First-principles data

Ga4Au3PtY2 (P-4m2, no. 115) by DFT-r2SCAN -> spectral width of the hyperbolic regime 0.00 eV, average imaginary part of the interband relative permittivity (800–2500 nm) 31
MoYCa2O6 (P21/c, no. 14) by r2SCAN+U -> magnetic transition temperature (MFA) 12 K, Θ_CW 12 K, bandwidth of spin-wave excitations 19 meV